DFT results

1. m-ZrO₂, Ga-vacancy pair (GaZr–VO), charge +2, spin 1/2, on the O site with 3 Zr at a mean 2.09 Å, about C1 symmetry, nucleus: Zr with 7 O at 2.03 to 2.68 Å, 2.68 Å from the atom with the most spin: DFT-HSE06 (remark: the isotropic part is numerically unsure by about 3 MHz; the isotropic part lacks core polarization) isotropic ⁹¹Zr hyperfine coupling a 2.82 MHz